Computed values

When Fe6Ge2B in P-62m is calculated with DFT (r2SCAN), the magnetization M is 1.52 μ_B/atom.
When B4SiTi3 in P63/mmc is calculated with DFT (r2SCAN), the magnetization M is 0.00 μ_B/atom.
We ran r2SCAN+U+rVV10 on Cu2Si3O7 in Cmc21 and found that its magnetization M is 0.00 μ_B/atom.
When Zn2Ti3O8 in P4332 is calculated with hybrid DFT (HSE06), the magnetization M is 0.00 μ_B/atom.
We ran DFT (r2SCAN) on CaPt10Sc8 in I4/m and found that its magnetization M is 0.00 μ_B/atom.
We ran DFT (r2SCAN) on CrV2O5 in Cmcm and found that its magnetization M is 0.75 μ_B/atom.
When IrLiSn2 in Fm-3m is calculated with optB86b-vdW, the magnetization M is 0.00 μ_B/atom.
When Ba3O12RbReV2 in P-3m1 is calculated with DFT (r2SCAN), the magnetization M is 0.00 μ_B/atom.
We ran DFT (r2SCAN) on B24Ga8Hf24In7 in P-62m and found that its magnetization M is 0.00 μ_B/atom.
We ran r2SCAN+rVV10 on BiRbSe3Tl2 in P213 and found that its magnetization M is 0.00 μ_B/atom.
We ran DFT (r2SCAN) on Al5GeP4 in R3m and found that its magnetization M is 0.00 μ_B/atom.
When In5Ti2 in P4/mbm is calculated with DFT (r2SCAN), the magnetization M is 0.00 μ_B/atom.